We ran PBEsol ΔSCF on r²SCAN+rVV10 geometries on an O atom (bonded to C and Si, and to Si of the surface) of intact adsorbed SiPh(OMe)3 on dried amorphous SiO2 surface with strained, exposed Si and a free OH density of 1.4 nm⁻² (0.69 nm⁻² coverage) (remark: its lab check passed, but had no case like this; one small patch, and a learned potential made the glass; the surface is metastable, as it has a lower form; at best metastable, as a reacted form is lower) and found that its O 1s BE (vs. E_vac of the adsorbate-free surface, one-point calibration to experiment) is 540.00 eV and its ΔBE(O 1s) vs. the substrate peak is 1.83 eV.